Simulation summary

Crystal & System & Method & Remark & Change on doping in the vacuum-level step (face with the higher vacuum level before doping minus face with the lower vacuum level before doping) [eV] \\
\hline
t-HfO$_2$ (101) slab in vacuum (P42/nmc, 6 cation layers) & indexed on a 3.6 × 3.6 × 5.2 Å cell, with 2 H2O taken up on each face, doped with 2 N for O and 1 O vacancy per 45 Å² cell, dopants in the outermost cation layer at the face with the lower vacuum level before doping & PBEsol on r2SCAN+rVV10 geometries & not checked against measurements; the doped film is only metastable; sensitive to the arrangement of H & 0.35 \\